Simulation summary

formula; case; method; remark; interband reflection fraction for electrons
pristine Al-terminated (0001) surface of P3̄m1 Pt₂Al₃; as-cut spacing of 0.97 Å from the top layer to the (Pt) layer below, primitive surface cell; r²SCAN; not checked against measurements; 0.20
fcc Ir(322) with a flat, clean surface; primitive surface cell; r²SCAN; not checked against measurements; 0.41